First-principles data

We ran AMSET without the carriers' screening of phonons (r2SCAN's bands fitted to HSE06's, with spin-orbit coupling) on NiNaIO6 (P312, #149) and found that its μ_h (AMSET, 600 K) is 0.0 cm²/Vs, its maximum p-type power factor at 600 K from AMSET is 2.8 μW/(cm K²), its thermoelectric power from AMSET for 10¹⁹ holes/cm³ at 600 K is 663 uV/K, its figure of merit zT at 600 K and optimal hole doping, using an assumed value of κ_l is 0.16, its μ_h (AMSET, 600 K, second-best axis) is 0.0 cm²/Vs and its intrinsic hole–polar-phonon scattering rate at 600 K is 653.4 per ps.
When SnHgLi2Te4 (I-42m, #121) is calculated with AMSET without the carriers' screening of phonons (r2SCAN's bands fitted to HSE06's, with spin-orbit coupling), the μ_h (AMSET, 600 K) is 14 cm²/Vs, the maximum p-type power factor at 600 K from AMSET is 8.7 μW/(cm K²), the thermoelectric power from AMSET for 10¹⁹ holes/cm³ at 600 K is 375 uV/K, the figure of merit zT at 600 K and optimal hole doping, using an assumed value of κ_l is 0.37, the μ_h (AMSET, 600 K, second-best axis) is 15 cm²/Vs and the intrinsic hole–polar-phonon scattering rate at 600 K is 173.6 per ps.
We ran AMSET without the carriers' screening of phonons (r2SCAN's bands fitted to HSE06's, with spin-orbit coupling) on In2Cu2SiS6 (Cc, #9) and found that its μ_h (AMSET, 600 K) is 2 cm²/Vs, its maximum p-type power factor at 600 K from AMSET is 5.4 μW/(cm K²), its thermoelectric power from AMSET for 10¹⁹ holes/cm³ at 600 K is 520 uV/K, its figure of merit zT at 600 K and optimal hole doping, using an assumed value of κ_l is 0.27, its μ_h (AMSET, 600 K, second-best axis) is 2 cm²/Vs and its intrinsic hole–polar-phonon scattering rate at 600 K is 353.5 per ps.
When sapphire (alumina) is calculated with AMSET without the carriers' screening of phonons (r2SCAN's bands fitted to HSE06's, with spin-orbit coupling), the μ_h (AMSET, 600 K) is 2 cm²/Vs, the maximum p-type power factor at 600 K from AMSET is 6.6 μW/(cm K²), the thermoelectric power from AMSET for 10¹⁹ holes/cm³ at 600 K is 571 uV/K, the figure of merit zT at 600 K and optimal hole doping, using an assumed value of κ_l is 0.35, the μ_h (AMSET, 600 K, second-best axis) is 2 cm²/Vs and the intrinsic hole–polar-phonon scattering rate at 600 K is 266.6 per ps.
When Sc2ZnO4 spinel is calculated with AMSET without the carriers' screening of phonons (r2SCAN's bands fitted to HSE06's, with spin-orbit coupling), the μ_h (AMSET, 600 K) is 2 cm²/Vs, the maximum p-type power factor at 600 K from AMSET is 7.0 μW/(cm K²), the thermoelectric power from AMSET for 10¹⁹ holes/cm³ at 600 K is 530 uV/K, the figure of merit zT at 600 K and optimal hole doping, using an assumed value of κ_l is 0.35, the μ_h (AMSET, 600 K, second-best axis) is 2 cm²/Vs and the intrinsic hole–polar-phonon scattering rate at 600 K is 350.2 per ps.
We ran AMSET without the carriers' screening of phonons (r2SCAN's bands fitted to HSE06's, with spin-orbit coupling) on wurtzite-derived Mg2SbN3 and found that its μ_h (AMSET, 600 K) is 7 cm²/Vs, its maximum p-type power factor at 600 K from AMSET is 3.9 μW/(cm K²), its thermoelectric power from AMSET for 10¹⁹ holes/cm³ at 600 K is 425 uV/K, its figure of merit zT at 600 K and optimal hole doping, using an assumed value of κ_l is 0.21, its μ_h (AMSET, 600 K, second-best axis) is 2 cm²/Vs and its intrinsic hole–polar-phonon scattering rate at 600 K is 138.5 per ps.
We ran AMSET without the carriers' screening of phonons (r2SCAN's bands fitted to HSE06's, with spin-orbit coupling) on CuZn2InSe4 (I-42m) and found that its μ_h (AMSET, 600 K) is 21 cm²/Vs, its maximum p-type power factor at 600 K from AMSET is 18.3 μW/(cm K²), its thermoelectric power from AMSET for 10¹⁹ holes/cm³ at 600 K is 420 uV/K, its figure of merit zT at 600 K and optimal hole doping, using an assumed value of κ_l is 0.61, its μ_h (AMSET, 600 K, second-best axis) is 22 cm²/Vs and its intrinsic hole–polar-phonon scattering rate at 600 K is 102.6 per ps.
We ran AMSET without the carriers' screening of phonons (r2SCAN's bands fitted to HSE06's, with spin-orbit coupling) on In2CdSiAs4 (I-42m, #121) and found that its μ_h (AMSET, 600 K) is 58 cm²/Vs, its maximum p-type power factor at 600 K from AMSET is 30.1 μW/(cm K²), its thermoelectric power from AMSET for 10¹⁹ holes/cm³ at 600 K is 392 uV/K, its figure of merit zT at 600 K and optimal hole doping, using an assumed value of κ_l is 0.94, its μ_h (AMSET, 600 K, second-best axis) is 55 cm²/Vs and its intrinsic hole–polar-phonon scattering rate at 600 K is 51.5 per ps.
We ran AMSET without the carriers' screening of phonons (r2SCAN's bands fitted to HSE06's, with spin-orbit coupling) on Ag2GaBS4 (I-4) and found that its μ_h (AMSET, 600 K) is 6 cm²/Vs, its maximum p-type power factor at 600 K from AMSET is 13.2 μW/(cm K²), its thermoelectric power from AMSET for 10¹⁹ holes/cm³ at 600 K is 515 uV/K, its figure of merit zT at 600 K and optimal hole doping, using an assumed value of κ_l is 0.52, its μ_h (AMSET, 600 K, second-best axis) is 8 cm²/Vs and its intrinsic hole–polar-phonon scattering rate at 600 K is 182.1 per ps.
When chalcopyrite BeSiAs2 (I-42d) is calculated with AMSET without the carriers' screening of phonons (r2SCAN's bands fitted to HSE06's, with spin-orbit coupling), the μ_h (AMSET, 600 K) is 195 cm²/Vs, the maximum p-type power factor at 600 K from AMSET is 44.4 μW/(cm K²), the thermoelectric power from AMSET for 10¹⁹ holes/cm³ at 600 K is 373 uV/K, the figure of merit zT at 600 K and optimal hole doping, using an assumed value of κ_l is 1.20, the μ_h (AMSET, 600 K, second-best axis) is 195 cm²/Vs and the intrinsic hole–polar-phonon scattering rate at 600 K is 16.9 per ps.
We ran AMSET without the carriers' screening of phonons (r2SCAN's bands fitted to HSE06's, with spin-orbit coupling) on orthorhombic copper cadmium germanium sulfide and found that its μ_h (AMSET, 600 K) is 12 cm²/Vs, its maximum p-type power factor at 600 K from AMSET is 14.9 μW/(cm K²), its thermoelectric power from AMSET for 10¹⁹ holes/cm³ at 600 K is 458 uV/K, its figure of merit zT at 600 K and optimal hole doping, using an assumed value of κ_l is 0.57, its μ_h (AMSET, 600 K, second-best axis) is 10 cm²/Vs and its intrinsic hole–polar-phonon scattering rate at 600 K is 126.6 per ps.
When chalcopyrite silver gallium selenide is calculated with AMSET without the carriers' screening of phonons (r2SCAN's bands fitted to HSE06's, with spin-orbit coupling), the μ_h (AMSET, 600 K) is 16 cm²/Vs, the maximum p-type power factor at 600 K from AMSET is 9.3 μW/(cm K²), the thermoelectric power from AMSET for 10¹⁹ holes/cm³ at 600 K is 387 uV/K, the figure of merit zT at 600 K and optimal hole doping, using an assumed value of κ_l is 0.37, the μ_h (AMSET, 600 K, second-best axis) is 14 cm²/Vs and the intrinsic hole–polar-phonon scattering rate at 600 K is 135.8 per ps.
We ran AMSET without the carriers' screening of phonons (r2SCAN's bands fitted to HSE06's, without spin-orbit coupling) on ordered Hg0.2Cd0.8Te (R3m, #160) (temperature: 600, bands: hse06, carriers: holes, doping: 19) and found that its μ_h (AMSET, 600 K) is 13 cm²/Vs, its μ_h (AMSET, 600 K, second-best axis) is 17 cm²/Vs, its Fröhlich scattering fraction for holes in the impurity-free crystal at 600 K is 91 %, its intrinsic hole–polar-phonon scattering rate at 600 K is 153.6 per ps, its AMSET-calculated mobility at 600 K for a hole concentration of 10¹⁹ cm⁻³ is 11 cm²/Vs and its p-type conductivity at p = 10¹⁹ cm⁻³ and 600 K (AMSET) is 18 S/cm.
When Hg(OH)F (mercury(II) hydroxide fluoride) (P212121, #19) is calculated with AMSET without the carriers' screening of phonons (r2SCAN's bands fitted to HSE06's, with spin-orbit coupling), the μ_h (AMSET, 600 K) is 1 cm²/Vs, the maximum p-type power factor at 600 K from AMSET is 2.0 μW/(cm K²), the thermoelectric power from AMSET for 10¹⁹ holes/cm³ at 600 K is 531 uV/K, the figure of merit zT at 600 K and optimal hole doping, using an assumed value of κ_l is 0.11, the μ_h (AMSET, 600 K, second-best axis) is 0.0 cm²/Vs and the intrinsic hole–polar-phonon scattering rate at 600 K is 995.7 per ps.
When Cu2SiSe3 (Cc, #9) is calculated with AMSET without the carriers' screening of phonons (r2SCAN's bands fitted to HSE06's, with spin-orbit coupling), the μ_h (AMSET, 600 K) is 34 cm²/Vs, the maximum p-type power factor at 600 K from AMSET is 23.1 μW/(cm K²), the thermoelectric power from AMSET for 10¹⁹ holes/cm³ at 600 K is 441 uV/K, the figure of merit zT at 600 K and optimal hole doping, using an assumed value of κ_l is 0.84, the μ_h (AMSET, 600 K, second-best axis) is 17 cm²/Vs and the intrinsic hole–polar-phonon scattering rate at 600 K is 56.7 per ps.
We ran AMSET without the carriers' screening of phonons (r2SCAN's bands fitted to HSE06's, with spin-orbit coupling) on SrSn2O3 (Pnma) and found that its μ_h (AMSET, 600 K) is 6 cm²/Vs, its maximum p-type power factor at 600 K from AMSET is 3.8 μW/(cm K²), its thermoelectric power from AMSET for 10¹⁹ holes/cm³ at 600 K is 398 uV/K, its figure of merit zT at 600 K and optimal hole doping, using an assumed value of κ_l is 0.20, its μ_h (AMSET, 600 K, second-best axis) is 6 cm²/Vs and its intrinsic hole–polar-phonon scattering rate at 600 K is 297.6 per ps.
When ZnMgTeS (R3m, #160) is calculated with AMSET without the carriers' screening of phonons (r2SCAN's bands fitted to HSE06's, with spin-orbit coupling), the μ_h (AMSET, 600 K) is 32 cm²/Vs, the maximum p-type power factor at 600 K from AMSET is 7.2 μW/(cm K²), the thermoelectric power from AMSET for 10¹⁹ holes/cm³ at 600 K is 325 uV/K, the figure of merit zT at 600 K and optimal hole doping, using an assumed value of κ_l is 0.35, the μ_h (AMSET, 600 K, second-best axis) is 47 cm²/Vs and the intrinsic hole–polar-phonon scattering rate at 600 K is 133.5 per ps.
When MgLi2GeTe4 (I-4, #82) is calculated with AMSET without the carriers' screening of phonons (r2SCAN's bands fitted to HSE06's, with spin-orbit coupling), the μ_h (AMSET, 600 K) is 16 cm²/Vs, the maximum p-type power factor at 600 K from AMSET is 9.6 μW/(cm K²), the thermoelectric power from AMSET for 10¹⁹ holes/cm³ at 600 K is 394 uV/K, the figure of merit zT at 600 K and optimal hole doping, using an assumed value of κ_l is 0.41, the μ_h (AMSET, 600 K, second-best axis) is 15 cm²/Vs and the intrinsic hole–polar-phonon scattering rate at 600 K is 124.3 per ps.
We ran AMSET without the carriers' screening of phonons (r2SCAN's bands fitted to HSE06's, with spin-orbit coupling) on chalcopyrite copper gallium sulfide and found that its μ_h (AMSET, 600 K) is 18 cm²/Vs, its maximum p-type power factor at 600 K from AMSET is 26.3 μW/(cm K²), its thermoelectric power from AMSET for 10¹⁹ holes/cm³ at 600 K is 463 uV/K, its figure of merit zT at 600 K and optimal hole doping, using an assumed value of κ_l is 0.77, its μ_h (AMSET, 600 K, second-best axis) is 17 cm²/Vs and its intrinsic hole–polar-phonon scattering rate at 600 K is 99.0 per ps.
When In4SnS8 (R3m) (temperature: 600, carriers: holes, doping: 19) is calculated with AMSET, without screening, in r2SCAN with spin-orbit coupling, the μ_h (AMSET, 600 K) is 1 cm²/Vs, the thermoelectric power from AMSET for 10¹⁹ holes/cm³ at 600 K is 610 uV/K and the maximum p-type power factor at 600 K from AMSET is 7.0 μW/(cm K²).
When rock-salt magnesium selenide is calculated with AMSET without the carriers' screening of phonons (r2SCAN's bands fitted to HSE06's, with spin-orbit coupling), the μ_h (AMSET, 600 K) is 5 cm²/Vs, the maximum p-type power factor at 600 K from AMSET is 9.0 μW/(cm K²), the thermoelectric power from AMSET for 10¹⁹ holes/cm³ at 600 K is 448 uV/K, the figure of merit zT at 600 K and optimal hole doping, using an assumed value of κ_l is 0.35, the μ_h (AMSET, 600 K, second-best axis) is 5 cm²/Vs and the intrinsic hole–polar-phonon scattering rate at 600 K is 326.6 per ps.
When AlZnBS4 (I-4, #82) is calculated with AMSET without the carriers' screening of phonons (r2SCAN's bands fitted to HSE06's, with spin-orbit coupling), the μ_h (AMSET, 600 K) is 3 cm²/Vs, the maximum p-type power factor at 600 K from AMSET is 9.5 μW/(cm K²), the thermoelectric power from AMSET for 10¹⁹ holes/cm³ at 600 K is 561 uV/K, the figure of merit zT at 600 K and optimal hole doping, using an assumed value of κ_l is 0.45, the μ_h (AMSET, 600 K, second-best axis) is 3 cm²/Vs and the intrinsic hole–polar-phonon scattering rate at 600 K is 299.0 per ps.
When Be2PN3 (Cmc21, #36) is calculated with AMSET without the carriers' screening of phonons (r2SCAN's bands fitted to HSE06's, with spin-orbit coupling), the μ_h (AMSET, 600 K) is 23 cm²/Vs, the maximum p-type power factor at 600 K from AMSET is 10.8 μW/(cm K²), the thermoelectric power from AMSET for 10¹⁹ holes/cm³ at 600 K is 415 uV/K, the figure of merit zT at 600 K and optimal hole doping, using an assumed value of κ_l is 0.44, the μ_h (AMSET, 600 K, second-best axis) is 22 cm²/Vs and the intrinsic hole–polar-phonon scattering rate at 600 K is 64.7 per ps.
When Ca3SnSe4 (R-3m) (temperature: 600, bands: hse06, carriers: holes, doping: 19) is calculated with AMSET without the carriers' screening of phonons (r2SCAN's bands fitted to HSE06's, with spin-orbit coupling), the μ_h (AMSET, 600 K) is 3 cm²/Vs, the μ_h (AMSET, 600 K, second-best axis) is 2 cm²/Vs, the Fröhlich scattering fraction for holes in the impurity-free crystal at 600 K is 100 %, the intrinsic hole–polar-phonon scattering rate at 600 K is 586.4 per ps, the AMSET-calculated mobility at 600 K for a hole concentration of 10¹⁹ cm⁻³ is 3 cm²/Vs and the p-type conductivity at p = 10¹⁹ cm⁻³ and 600 K (AMSET) is 4 S/cm.
We ran AMSET without the carriers' screening of phonons (r2SCAN's bands fitted to HSE06's, with spin-orbit coupling) on RbGe (I41/acd) and found that its μ_h (AMSET, 600 K) is 2 cm²/Vs, its maximum p-type power factor at 600 K from AMSET is 0.9 μW/(cm K²), its thermoelectric power from AMSET for 10¹⁹ holes/cm³ at 600 K is 373 uV/K, its figure of merit zT at 600 K and optimal hole doping, using an assumed value of κ_l is 0.05, its μ_h (AMSET, 600 K, second-best axis) is 2 cm²/Vs and its intrinsic hole–polar-phonon scattering rate at 600 K is 441.9 per ps.
We ran AMSET without the carriers' screening of phonons (r2SCAN's bands fitted to HSE06's, with spin-orbit coupling) on CuCd2AlS4 (I-4) (temperature: 600, bands: hse06, carriers: holes, doping: 19) and found that its μ_h (AMSET, 600 K) is 4 cm²/Vs, its μ_h (AMSET, 600 K, second-best axis) is 5 cm²/Vs, its Fröhlich scattering fraction for holes in the impurity-free crystal at 600 K is 95 %, its intrinsic hole–polar-phonon scattering rate at 600 K is 255.0 per ps, its AMSET-calculated mobility at 600 K for a hole concentration of 10¹⁹ cm⁻³ is 4 cm²/Vs and its p-type conductivity at p = 10¹⁹ cm⁻³ and 600 K (AMSET) is 6 S/cm.
We ran AMSET without the carriers' screening of phonons (r2SCAN's bands fitted to HSE06's, with spin-orbit coupling) on ilmenite-type sodium bismuthate and found that its μ_h (AMSET, 600 K) is 0.0 cm²/Vs, its maximum p-type power factor at 600 K from AMSET is 1.3 μW/(cm K²), its thermoelectric power from AMSET for 10¹⁹ holes/cm³ at 600 K is 708 uV/K, its figure of merit zT at 600 K and optimal hole doping, using an assumed value of κ_l is 0.08, its μ_h (AMSET, 600 K, second-best axis) is 0.0 cm²/Vs and its intrinsic hole–polar-phonon scattering rate at 600 K is 550.3 per ps.
We ran AMSET without the carriers' screening of phonons (r2SCAN's bands fitted to HSE06's, with spin-orbit coupling) on Sr3InP3 (Pnma) and found that its μ_h (AMSET, 600 K) is 7 cm²/Vs, its maximum p-type power factor at 600 K from AMSET is 2.9 μW/(cm K²), its thermoelectric power from AMSET for 10¹⁹ holes/cm³ at 600 K is 362 uV/K, its figure of merit zT at 600 K and optimal hole doping, using an assumed value of κ_l is 0.16, its μ_h (AMSET, 600 K, second-best axis) is 5 cm²/Vs and its intrinsic hole–polar-phonon scattering rate at 600 K is 254.7 per ps.
When BaSiN2 (Cmce, #64) is calculated with AMSET without the carriers' screening of phonons (r2SCAN's bands fitted to HSE06's, with spin-orbit coupling), the μ_h (AMSET, 600 K) is 3 cm²/Vs, the maximum p-type power factor at 600 K from AMSET is 3.8 μW/(cm K²), the thermoelectric power from AMSET for 10¹⁹ holes/cm³ at 600 K is 440 uV/K, the figure of merit zT at 600 K and optimal hole doping, using an assumed value of κ_l is 0.19, the μ_h (AMSET, 600 K, second-best axis) is 3 cm²/Vs and the intrinsic hole–polar-phonon scattering rate at 600 K is 466.4 per ps.
When Ga2Cu2TeSe3 (C2, #5) is calculated with AMSET without the carriers' screening of phonons (r2SCAN's bands fitted to HSE06's, with spin-orbit coupling), the μ_h (AMSET, 600 K) is 40 cm²/Vs, the maximum p-type power factor at 600 K from AMSET is 22.5 μW/(cm K²), the thermoelectric power from AMSET for 10¹⁹ holes/cm³ at 600 K is 398 uV/K, the figure of merit zT at 600 K and optimal hole doping, using an assumed value of κ_l is 0.75, the μ_h (AMSET, 600 K, second-best axis) is 39 cm²/Vs and the intrinsic hole–polar-phonon scattering rate at 600 K is 58.8 per ps.
We ran AMSET without the carriers' screening of phonons (r2SCAN's bands fitted to HSE06's, with spin-orbit coupling) on kesterite Ag2ZnGeS4 (I-4) and found that its μ_h (AMSET, 600 K) is 6 cm²/Vs, its maximum p-type power factor at 600 K from AMSET is 10.9 μW/(cm K²), its thermoelectric power from AMSET for 10¹⁹ holes/cm³ at 600 K is 497 uV/K, its figure of merit zT at 600 K and optimal hole doping, using an assumed value of κ_l is 0.46, its μ_h (AMSET, 600 K, second-best axis) is 6 cm²/Vs and its intrinsic hole–polar-phonon scattering rate at 600 K is 191.1 per ps.
When NbNaSe2 (P63/mmc, #194) is calculated with AMSET without the carriers' screening of phonons (r2SCAN's bands fitted to HSE06's, with spin-orbit coupling), the μ_h (AMSET, 600 K) is 63 cm²/Vs, the maximum p-type power factor at 600 K from AMSET is 29.7 μW/(cm K²), the thermoelectric power from AMSET for 10¹⁹ holes/cm³ at 600 K is 406 uV/K, the figure of merit zT at 600 K and optimal hole doping, using an assumed value of κ_l is 1.10, the μ_h (AMSET, 600 K, second-best axis) is 72 cm²/Vs and the intrinsic hole–polar-phonon scattering rate at 600 K is 38.6 per ps.